## Cs3SnBr7 (#127)
r2SCAN+rVV10 results
NN Sn–Br separation: 2.59 Å
NN Cs–Br separation: 3.58 Å

## Zr2Au3Zn5 (#36)
DFT-r2SCAN results
magnetization: 0.025 T
spin polarisation P(EF): 1 %

## CeNi4Cd (#216)
DFT-r2SCAN results
magnetization: 0.008 T
spin polarisation P(EF): -8 %

## MgZn7Se8 (F-43m)
DFT-HSE06 results
theoretical band-gap energy: 2.49 eV

## MnCu5Ge2 (#123)
DFT-r2SCAN results
maximum spin moment within an atomic sphere: 3.66 μ_B

## YCuGa3 (I4mm)
DFT-r2SCAN results
ħω_p: 4.75 eV
root mean square (RMS) electron velocity on the Fermi surface: 7.76 ×10⁵ m/s
ρ0 × λ: 18.7 ×10⁻¹⁶ Ω m²
ħω_p,min: 3.51 eV
largest principal plasma frequency: 5.27 eV
electrical resistivity times electron mean free path (ρ·λ) for transport along the best axis: 16.5 ×10⁻¹⁶ Ω m²

## Mn5Cr4O12 (P-1)
r2SCAN+U results
depth of the opposite-spin VBM below the overall VBM: 0.59 eV
opposite-spin CBM relative to the overall CBM: 1.39 eV

## NbVCr (#74)
DFT-r2SCAN results
ħω_p: 4.06 eV
root mean square (RMS) electron velocity on the Fermi surface: 4.53 ×10⁵ m/s
ρ0 × λ: 14.4 ×10⁻¹⁶ Ω m²
ħω_p,min: 3.83 eV
largest principal plasma frequency: 4.35 eV
electrical resistivity times electron mean free path (ρ·λ) for transport along the best axis: 12.6 ×10⁻¹⁶ Ω m²

## Ti6WRu5 (#71)
DFT-r2SCAN results
electronic density of states at the Fermi level N(EF): 0.47 per eV per atom

## SrLa3Ni2O8 (Amm2)
r2SCAN+U results
formation energy from the elements: -2.87 eV atom⁻¹

## Sr3Pd3Sn (#63)
DFT-r2SCAN results
interband ε2 at 3 eV: 6.9
interband ε2 at 5 eV: 3.7

## LaMg2Al10 (#69)
DFT-r2SCAN results
ħω_p: 5.97 eV
root mean square (RMS) electron velocity on the Fermi surface: 7.57 ×10⁵ m/s
ρ0 × λ: 11.2 ×10⁻¹⁶ Ω m²
ħω_p,min: 5.46 eV
largest principal plasma frequency: 6.32 eV
electrical resistivity times electron mean free path (ρ·λ) for transport along the best axis: 10.2 ×10⁻¹⁶ Ω m²